DFT results

## Ga6P4AsSb (space group #6), substitutional S on the As site, 1-in-4 replacement
r²SCAN+D4 results
remark: doubtful
substitutional energy: 0.30 eV

## In3Al3PSb5 (space group #156)
WC results
calculated energy gap between occupied and unoccupied states: 0.000 eV

## Sc-Ni-Zn compound Sc2Ni3Zn (space group #194), substitutional Ti on the Sc site, 1-in-12 replacement
LDA results
remark: doubtful: it includes the strain energy of another functional's geometry
substitutional energy: 0.63 eV

## SrPd3Au2 (space group P6/mmm), neutral Au-on-Pd antisite, 36-atom cell, from the pure elements
PET-OMat-S (machine-learned potential) results
defect formation energy: -0.27 eV

## scandium nickel tin germanide Sc4Ni6SnGe3 (space group #6)
BEEF-vdW results
density of states N(E) averaged over approximately EF ± 0.4 eV: 0.672 states/eV per atom
excess enthalpy over a mechanical mixture of R3m Sc2Ni3Sn2 and R3m Sc2Ni3Ge2: 10.23 meV atom⁻¹

## Sr2YCu3O6 (space group P4/mmm), (101) surface, 7.1 Å film
BEEF-vdW results
workfunction: 3.70 eV

## Y8GeAs3Te4 (space group R-3m)
LDA results
density of states N(E) averaged over approximately EF ± 0.4 eV: 0.339 states/eV per atom

## Ru-Ni-Al compound Ru4NiAl5 (space group #12)
r2SCAN results
atomic volume: 13.0 A^3/atom

## Mg2ZrIr3 (space group Cmmm), (010) surface, 20.1 Å film
HSE06 results
calculated electronic band gap: 0.00 eV

## Ag2Te3Mo3O16 (space group C2), neutral Te interstitial, 24-atom cell, from the pure elements
HSE06 results
remark: doubtful: it includes the strain energy of another functional's geometry
defect formation energy: 3.57 eV

## Mg-Ce-Cu compound MgCe2Cu2 (space group #127), (100)-oriented surface, 3.9 Å thick film
r²SCAN+SOC results
magnetic moment per atom: 0.52 μB per atom

## Mg-Ir-Zn compound Mg4IrZn (space group #87), substitutional Au on the Ir site, 1-in-10 replacement
optB88-vdW results
density of states N(E) averaged over approximately EF ± 0.4 eV: 0.407 states/eV per atom

## Nb4O5 (space group P42/nmc), N substituting for O (site 1 of 2), 1 in 20
PBEsol results
substitutional energy: 2.60 eV

## Fr5Br4I (space group Immm)
TASK results
remark: doubtful
reciprocal of the direction-averaged inverse hole effective mass: 1.594 m_e

## sodium tin selenide Na4SnSe4 (space group #114)
r2SCAN results
atomic volume: 26.9 A^3/atom

## Mg3Zn3S5Se (space group #8), (010)-oriented surface, 11.8 Å thick film
HSE06 results
average nearest-neighbor distance: 2.346 Å
film thickness measured between the outermost atomic centers: 10.19 Å
shortest interatomic distance: 2.253 Å